Computed values

## ordered Rb$_{0.5}$K$_{3.5}$CoO$_3$ (space group C2/m, #12)
PBE+U results
largest atomic spin magnetic moment: 2.560 μ_B

## B20 manganese monosilicide, biaxially strained by +3% in the (111) plane, cell otherwise fixed
GGA-PBE results
density of states within about 0.2 eV of the Fermi energy: 0.688 states/eV per atom
spin polarisation near the Fermi level: -46.03 %
largest atomic spin magnetic moment: 1.069 μ_B
strain-induced change in total energy: 30.31 meV atom⁻¹
mean in-plane stress σ$_∥$ (positive = tensile): 13.01 GPa
measured: unstrained MnSi (B20, P213): ordered moment = 0.4 μB (for Mn, approximate, low-temperature helical phase)

## Ti$_3$Ni$_3$GeSi$_2$ (space group P-62m, #189), under 12 GPa
TPSS results
computed energy band gap: 0.00 eV

## TaSrSe$_2$ (space group P-6m2, #187)
r²SCAN results
density of states within about 0.2 eV of the Fermi energy: 0.527 states/eV per atom
average electron speed at the Fermi level: 3.593 10⁵ m/s

## Sn$_4$GeC$_3$ (space group P-43m, #215)
GGA-PBEsol results
computed energy band gap: 0.00 eV

## β-sodium disulfide, (0001) plane strained biaxially by +2%
r²SCAN results
remark: doubtful
directional harmonic mean hole mass ⟨1/m$_h$*⟩⁻¹: 1.056 m0

## ordered HgS$_{0.25}$Se$_{0.75}$ (space group Cm, #8)
GGA-PBEsol results
E$_f$: -0.18 eV/atom

## Ta3V7Si6 (space group P-62m)
PET-MAD-S 1.6 (machine-learned potential) results
E$_f$: -0.62 eV/atom